Calculated properties

According to GGA-PBEsol, the Ag-Hf-Zn compound AgHfZn4 (P6/mmm) (remark: without LO-TO splitting) has a top zone-centre optical mode of 230 1/cm.
According to TM, the barium gold silicide BaAu2Si2 (Fmmm) has an atomic volume of 21 Å^3/atom.
According to GGA-PBEsol, CsPdO6I (P312) (remark: doubtful) has a hole effective mass m_h* harmonically averaged over directions of 5.151 m₀.
At the r²SCAN level, the rubidium thallium copper iodide RbTlCu2I4 (I222) shows an average electron effective mass of 3.08 m₀.